First-principles data

MnFeGe2 [P21], +0.8% uniaxial strain along [100] by PET-OMat-S (machine-learned potential) → volume per atom 13 Å³ per atom
InGa$_{2}$P$_{3}$ [P3m1], constrained to the InGa$_{2}$As$_{3}$ lattice by DFT (PBEsol) → average nearest-neighbor distance 2.472 angstrom, ⟨d⟩ from the P site to its 4 NNs 2.518 angstrom